Simulation summary

Crystal	Space group	System	Functional	Result
HgSn4S5	R-3m	on the lattice of PbSn4S5	r²SCAN	density of electronic states g(E) within roughly 0.2 eV on either side of the Fermi level 0.061 states/eV per atom
orthorhombic Pd2Ta	Immm, #71	-2.25% (100) biaxial strain	HSE	density of electronic states g(E) within roughly 0.2 eV on either side of the Fermi level 0.439 states/eV per atom; average electron speed at the Fermi level 5.162 10⁵ m/s; E(ε) − E(0) 8.447 meV atom⁻¹; average in-plane stress (σxx + σyy)/2 (tensile > 0) -2.643 GPa
tetragonal Al2Sc3Zn	P4/mmm, #123	-3% (110) biaxial strain	HSE	density of electronic states g(E) within roughly 0.2 eV on either side of the Fermi level 0.395 states/eV per atom; E(ε) − E(0) 23.02 meV atom⁻¹; average in-plane stress (σxx + σyy)/2 (tensile > 0) -6.877 GPa
rhombohedral LuPSeZr	R3m, #160	at the lattice parameters of ScZrPSe	HISS	density of electronic states g(E) within roughly 0.2 eV on either side of the Fermi level 0.185 states/eV per atom; average electron speed at the Fermi level 4.469 10⁵ m/s